Calculated properties

When the gas-phase addition of H2S to OsO4 to form OsO3(OH)(SH) is calculated with ωB97M-V//ωB97X-D3(BJ) (remark: not checked against measurements), the heat of reaction ΔH at 298 K is 54.0 kJ/mol, the reaction Gibbs energy Δ_rG at 100 °C and 1 bar is 103.3 kJ/mol, the reaction Gibbs energy Δ_rG at 200 °C and 1 bar is 116.3 kJ/mol, the reaction Gibbs energy Δ_rG at 300 °C and 1 bar is 129.1 kJ/mol and the reaction Gibbs energy Δ_rG at 400 °C and 1 bar is 141.7 kJ/mol.